{"compound": "monoclinic Pb4SeBr6", "space_group": "Cm, monoclinic", "method": "HSE06 hybrid DFT", "calculated bandgap [eV]": 2.69, "experiment": "Pb4SeBr6 (Imm2): optical gap 1.6 eV (reflection spectra)"}
{"compound": "triclinic URb2Si4O12", "space_group": "P-1, triclinic", "method": "HSE06 hybrid DFT", "calculated bandgap [eV]": 4.84}
{"compound": "Zr(HF)(HNO3)15(XeF2)12(NO3)Xe3F7", "space_group": "Cm", "method": "HSE06 hybrid DFT", "calculated bandgap [eV]": 0.49}
{"compound": "tetragonal BeLi2GeO4", "space_group": "I-4, tetragonal", "method": "HSE06 hybrid DFT", "calculated bandgap [eV]": 6.53}
{"compound": "tetragonal BeCN2", "space_group": "I-4m2, tetragonal", "method": "HSE06 hybrid DFT", "calculated bandgap [eV]": 4.97}
{"compound": "CsCl-type PdLi", "method": "DFT (PBEsol)", "calculated bandgap [eV]": 0.00}
{"compound": "testibiopalladite (PdSbTe)", "method": "HSE06 with spin-orbit coupling", "calculated bandgap [eV]": 0.00, "experiment": "PdSbTe (cobaltite type): band gap 0 eV (a metal, no gap)"}
{"compound": "trigonal CdPb2Br6", "space_group": "P-31m, trigonal", "method": "HSE06 hybrid DFT", "calculated bandgap [eV]": 3.65}
{"compound": "monoclinic Ga23InZn24O24N24", "space_group": "Cm, monoclinic", "method": "r2SCAN meta-GGA", "calculated bandgap [eV]": 0.77}
{"compound": "orthorhombic Nb8RaO14", "space_group": "Pbam, orthorhombic", "method": "r2SCAN meta-GGA", "calculated bandgap [eV]": 0.30}
{"compound": "alpha-vanadium pentoxide", "method": "r2SCAN meta-GGA", "calculated bandgap [eV]": 2.20, "experiment": "band gap 2.2 eV (indirect)"}
{"compound": "defect chalcopyrite cadmium gallium telluride", "method": "HSE06+D3", "calculated bandgap [eV]": 1.84}